First-principles data

sphalerite-type cadmium telluride, +3% [001] uniaxial strain, lateral dimensions fixed by DFT-LDA → calculated min. direct gap 0.284 eV [expt.: unstrained CdTe (F-43m): band gap = 1.5 eV (bulk)]
LiRbHgTe (space group F-43m) by B3LYP → calculated min. direct gap 2.423 eV, median energy of optical excitations 4.032 eV
K₂TlAsCl₆ (space group R3), biaxial ε_∥ = -0.8%, (112̄0) plane by DFT (PBEsol) → calculated min. direct gap 2.018 eV
Be3CdS3Se (space group R3m), on the lattice of Be3ZnS3Se by HSE06 hybrid DFT → calculated min. direct gap 2.401 eV
rock salt strontium oxide, biaxial ε_∥ = +2.4%, (110) plane by HSE12s → calculated min. direct gap 5.093 eV [expt.: unstrained SrO (NaCl structure, Fm-3m): smallest direct gap = 5.79 eV (2 K, at X)]
Al₂ZrO₅ (space group Cmcm) by MS2 → calculated min. direct gap 5.329 eV
CsRbCd2P2 (space group P4mm), -0.8% biaxial strain in the (001) plane by PBEsol0+SOC → calculated min. direct gap 1.913 eV, strain energy E_s 0.753 meV atom⁻¹, mean in-plane stress σ_∥ (positive = tensile) -0.565 GPa
Pb2HfTiO6 (space group Imm2) by mBJ → calculated min. direct gap 3.022 eV
AuIn₃As₂Te₂ (space group P4̄m2), applied [110]–[001] shear of +2.25% by LC-ωPBE → calculated min. direct gap 4.275 eV, strain energy E_s 1.713 meV atom⁻¹, tangential stress 0.839 GPa
MgHg₄S₃Te₂ (space group I4̄m2) by HSE06 hybrid DFT → calculated min. direct gap 0.665 eV
CsInBr₃ (space group Imm2), biaxial ε_∥ = -3%, (001) plane by SG4 → calculated min. direct gap 2.633 eV
Mg₃Zn₂STe₄ (space group Cm) by B1WC → calculated min. direct gap 2.573 eV